compound  space group  case  theory  remark  E_surf [J/m²]
AuAg4 intermetallic  I4/mmm  (110) slab, film thickness 8.1 Å  EAM (force field)  -  0.99
Co2Pd2Ni intermetallic  R3m  (11-20) slab, film thickness 5.2 Å  EAM (force field)  -  1.87
Sc4GaGeC2  P-6m2  (11-20) surface, 8.2 Å film  DFT-PBEsol  -  1.48
strontium zinc oxide SrZnO2  Pna2_1  (100) slab, film thickness 9.4 Å  DFT-PBEsol  -  0.71
Cs2Zn2STe2  C2/m  (010) surface, 11.0 Å film  PET-OMat-S (machine-learned potential)  -  0.17
iron aluminum silicide Fe8Al2Si  C2/m  (100) slab, film thickness 10.0 Å  DFT-PBEsol  -  2.67
CaPdCuGa2  I-4m2  (100) surface, 6.4 Å film  DFT-PBEsol  -  1.11
Ba4PBiO  I4mm  (100) surface, 5.1 Å film  DFT (r2SCAN)  -  0.39
CaNiCN(100)  P4/nmm  film thickness 5.1 Å  MACE-MPA-0 (machine-learned potential)  -  1.13
Sr2PtIn6 intermetallic  P-3m1  (10-10) slab, film thickness 11.2 Å  rev-vdW-DF2  doubtful: it includes the strain energy of another functional's geometry  0.59
CrTiCN  P4mm  (110) surface, 10.4 Å film  hybrid DFT (HSE06)  doubtful: it includes the strain energy of another functional's geometry  1.74
Pt4NiCu4 intermetallic  I4/mmm  (001) slab, film thickness 5.5 Å  DFT-PBEsol  -  2.16